Computed values

HSE06 run on Ge8 S3 Se5 (P1), neutral V_Ge defect (site 6 of 6), 32 atoms per supercell, pure elements as reference (remark: doubtful: it includes the strain energy of another functional's geometry) finished: E_form = 1.73 eV
r²SCAN run on BaFe2H6 (P6/mmm), (10-11) surface, 9.2 Å film finished: electronic DOS in a window of about ±0.2 eV centered on the Fermi energy = 0.131 states/eV per atom, spin polarisation in the vicinity of the Fermi level = -1.01 %, maximum local spin moment = 2.670 μB
mBEEF run on TiCoAl (Cmcm), (001) surface, 6.0 Å film (remark: doubtful: it includes the strain energy of another functional's geometry) finished: surface energy = 2.15 J/m²
TM run on Ca3 Ni7 Si2 (R-3m) finished: electronic DOS in a window of about ±0.4 eV centered on the Fermi energy = 0.564 states/eV per atom
PBEsol run on Cu2 In3 (P-3m1), Zn_In defect (11-fold site), on 1 of 18 sublattice sites finished: electronic DOS in a window of about ±0.4 eV centered on the Fermi energy = 0.341 states/eV per atom
optB88-vdW run on Zr4Ru (I4/m) finished: electronic DOS in a window of about ±0.2 eV centered on the Fermi energy = 1.130 states/eV per atom
MACE-MPA-0 (machine-learned potential) run on Al1 N8 Sc1 Y6 (P2/m), neutral V_Y defect (site 1 of 4), 32 atoms per supercell, pure elements as reference finished: E_form = 6.93 eV
r²SCAN run on C2 Mo3 N2 Zr1 (C2/m) finished: lattice constant a = 12.48 angstrom, unit-cell edge length b = 2.987 angstrom, unit-cell edge length c = 5.123 angstrom